Computed values

BiNbO4 (Cmc21) was studied in r2SCAN meta-GGA, where its calculated band gap equals 2.76 eV. Experimentally, BiNbO4 (phase not stated) has a band gap of 2.6 eV.
Within an optimally tuned hybrid with spin-orbit coupling, AgMg2GaSe4 (I-42m) is found to have a calculated band gap of 3.11 eV.
Within r2SCAN meta-GGA, Ca₇Hf₁₂SnO₃₂ (Cm) is found to have a calculated band gap of 3.15 eV.
CaHf₄N₆ (Cmcm) was studied in HSE06 hybrid DFT, where its calculated band gap equals 1.60 eV.
La₂WO₄(TeO₃)₂ (C2/c) was studied in HSE06 hybrid DFT, where its calculated band gap equals 4.77 eV.
Within DD-r²SCANH with spin-orbit coupling, Ba₂PtTe (Fm3̄m) is found to have a calculated band gap of 1.58 eV.
Within DD-r²SCANH with spin-orbit coupling, ZnAlSbTe (Pmn21) is found to have a calculated band gap of 2.15 eV.
ordered ZnSiSb₀.₅As₁.₅ (C2) was studied in G0W0 with spin-orbit coupling, where its calculated band gap equals 1.43 eV.